Formula; System; Functional; Interatomic distance of the newly created S-Si bond in the reaction product [Å]; Interatomic distance of the newly created H-Si bond in the reaction product [Å]
otherwise H-passivated Si(110) surface; reaction H2S(g) → SH* + H* (dissociative adsorption) at two bonded surface atoms (bare Si and bare Si), 1.25 nm² cell; r2SCAN+rVV10; 2.16; 1.50